Computed values

When RbMoBr6 [R-3m] is calculated with AM05, the density of electronic states g(E) within roughly 0.2 eV on either side of the Fermi level is 0.696 states/eV per atom, the spin polarisation near the Fermi level is 98.72 % and the maximum local spin moment is 0.837 μB.
We ran PBEsol on HfPdAg [I4mm] (+0.5% strain applied along the [110] axis) and found that its density of electronic states g(E) within roughly 0.2 eV on either side of the Fermi level is 0.374 states/eV per atom, its avg. Fermi velocity v_F is 5.267 10⁵ m/s, its total energy per atom referenced to zero strain is 0.306 meV/atom and its uniaxial normal stress (compression negative) is 1.221 GPa.
When CoNi2 [C2/m] (-3% strain applied along the [010] axis) is calculated with vdW-DF2, the density of electronic states g(E) within roughly 0.2 eV on either side of the Fermi level is 1.058 states/eV per atom, the spin polarisation near the Fermi level is -70.79 % and the maximum local spin moment is 1.587 μB.
We ran rev-vdW-DF2 on Pd7Al [Fm-3m] and found that its density of electronic states g(E) within roughly 0.2 eV on either side of the Fermi level is 1.367 states/eV per atom.
We ran r2SCAN on YTi2As3 [I4/mmm] and found that its density of electronic states g(E) within roughly 0.2 eV on either side of the Fermi level is 0.751 states/eV per atom.
We ran r2SCAN on Cs3ReH6 [Fm-3m] and found that its density of electronic states g(E) within roughly 0.2 eV on either side of the Fermi level is 0.635 states/eV per atom, its spin polarisation near the Fermi level is -100 % and its maximum local spin moment is 1.942 μB.
We ran PBEsol on GaCu2Ag [P4/mmm] (in the unit cell of AuCu2Ag) and found that its density of electronic states g(E) within roughly 0.2 eV on either side of the Fermi level is 0.304 states/eV per atom, its avg. Fermi velocity v_F is 10.34 10⁵ m/s, its modulus of rigidity (Hill average) is 27.86 GPa, its isotropic Young's modulus in the Voigt–Reuss–Hill (VRH) scheme is 76.92 GPa, its elastic modulus C11 is 145.8 GPa and its elastic modulus C12 is 69.32 GPa.
When Mo5W4 [P-3m1] is calculated with LDA, the density of electronic states g(E) within roughly 0.2 eV on either side of the Fermi level is 0.541 states/eV per atom.
When RuI3 [P63/mcm] (+3% [0001]/[1-100] shear strain) is calculated with vdW-DF3-opt2, the density of electronic states g(E) within roughly 0.2 eV on either side of the Fermi level is 0.979 states/eV per atom.
When Sc2Ag [I4/mmm] is calculated with r2SCAN, the density of electronic states g(E) within roughly 0.2 eV on either side of the Fermi level is 1.708 states/eV per atom and the avg. Fermi velocity v_F is 2.231 10⁵ m/s.
We ran r2SCAN on NiRuF6 [P312] (-2% strain applied along the [1-100] axis) and found that its density of electronic states g(E) within roughly 0.2 eV on either side of the Fermi level is 0.620 states/eV per atom, its spin polarisation near the Fermi level is -100 %, its maximum local spin moment is 1.770 μB, its total energy per atom referenced to zero strain is 1.457 meV/atom and its uniaxial normal stress (compression negative) is -1.695 GPa.
When MgTlO6Br [P312] (on the lattice of MgTlO6I) is calculated with SCAN, the density of electronic states g(E) within roughly 0.2 eV on either side of the Fermi level is 0.478 states/eV per atom.